r2SCAN+rVV10 gives the (0 1 1) surface plane of MgCaBaP<sub>2</sub> (Cmc2<sub>1</sub>, No. 36) a surface energy of 0.91 J/m2.

r2SCAN gives the (0 1 0) surface plane of Fe<sub>3</sub>Mn<sub>5</sub> (Cmmm, No. 65) a surface energy of 2.21 J/m2.

r2SCAN gives the (151) surface of Mn3Ga2Al (Cmmm) a surface energy of 1.45 J/m2.

r2SCAN gives the (1 1 1) surface plane of Al<sub>2</sub>Co (Fd-3m, No. 227) (no spin) a surface energy of 1.91 J/m2.

r2SCAN predicts that the (0001) surface plane of TlAu<sub>5</sub> (P6/mmm, No. 191) has a surface energy of 0.74 J/m2.

r2SCAN+rVV10 predicts that the (1 0 0) surface plane of BiAg<sub>3</sub>Te<sub>4</sub> (C2/m, No. 12) has a surface energy of 0.47 J/m2.

r2SCAN predicts that the (01-11) surface plane of AlMg<sub>2</sub>Sm<sub>3</sub> (P-3m1, No. 164) has a surface energy of 1.06 J/m2.

r2SCAN gives the (1 1 -2) surface plane of LiPH<sub>2</sub>Se<sub>2</sub> (C2/m, No. 12) a surface energy of 0.08 J/m2.